Calculated properties

Al2 La3 O9 Ti1 (P4/mmm, no. 123); DFT-PBEsol; density of states within about 0.4 eV of the Fermi energy: 0.191 states/eV per atom; spin polarisation near the Fermi level: 25.76 %
InLi7O4 (Pmmm); PBE+D3(BJ); density of states within about 0.4 eV of the Fermi energy: 0.230 states/eV per atom
Mo3 Re1 S6 Se2 (P3m1, no. 156), +1.5% shear strain between [1-100] and [11-20]; GFN1-xTB (tight binding); density of states within about 0.4 eV of the Fermi energy: 0.248 states/eV per atom; strain-induced change in total energy: 0.413 meV per atom; τ: 0.504 GPa
Au5 Cu1 Sn6 (P$\bar{3}$m1, no. 164); rSCAN; density of states within about 0.4 eV of the Fermi energy: 0.318 states/eV per atom
Ge1 Ni8 Si7 (Pm, no. 6), -2% biaxial strain in the (100) plane; DFT-PBEsol; density of states within about 0.4 eV of the Fermi energy: 0.299 states/eV per atom; strain-induced change in total energy: 10.03 meV per atom; avg. in-plane stress (+ = tension): -6.673 GPa
Ag1 Al1 Cd2 Te4 (Pmm2, no. 25); PBE+D4; density of states within about 0.4 eV of the Fermi energy: 0.044 states/eV per atom
Chevrel-phase Mo$_{6}$PbS$_{8}$; DFT-PBE (remark: doubtful); density of states within about 0.4 eV of the Fermi energy: 0.495 states/eV per atom
Nb1 Si8 Ti4 Zr3 (Pmm2, no. 25), +1.6% biaxial strain in the (001) plane; DFT-PBE; density of states within about 0.4 eV of the Fermi energy: 0.581 states/eV per atom; strain-induced change in total energy: 5.708 meV per atom; avg. in-plane stress (+ = tension): 3.449 GPa